Calculated properties

| Crystal | Space group | System | Theory | BSE core-exciton binding energy of the first O K-edge peak [eV] | O K-edge linear dichroism [Mb] |
|---|---|---|---|---|---|
| Cs(OF2)(PF6) | P-1 | element: O | BSE on r²SCAN | 8.9 | 24.16 |
| V2OF9 | P-1 | element: O | BSE on r²SCAN | 3.2 | 9.17 |